Computed values

Formula; Space group; Case; Functional; ΔEf [eV atom⁻¹]
Ba₂CaP₂; #14; -; r²SCAN+rVV10; -1.31
C49 HfSi2; Cmcm; -; r²SCAN; -0.56
Hf₂TiN₃; #164; -; r²SCAN; -1.88
Zr₂ZnIn₃; #65; -; r²SCAN; -0.40
Y₂Hf₂N₃; #12; -; r²SCAN; -1.67
La2AlGe6; Amm2; no spin; r²SCAN; -0.39
NiTeO₄; #14; -; r²SCANh; -1.22
Li₂Sr₂Sn₃; #63; -; r²SCAN; -0.61